Computed values

am-InGaZnO4, O atom (neighbours Ga at 1.84 Å (which has 5 O), Zn at 2.05 Å (6 O), In at 2.09 Å (5 O)), undefected host, quenched structure no. 2, broadening width 1 eV, energies corrected to reproduce the experimental peak in ZnO by r2SCAN with a full core hole (remark: such values missed their lab check; a learned potential made the glass) => O K-edge onset energy (σ = 0.25 Mb) 531.59 eV, O K-edge XAS intensity-weighted average energy (IWAE, 528–548 eV) 538.61 eV, E_peak (O K-edge XAS, peak 1 of 3) 534.6 eV, position of the 2nd of 3 oxygen K-edge absorption peaks 539.3 eV, hν at O K-edge XAS peak 3 of 3 542.7 eV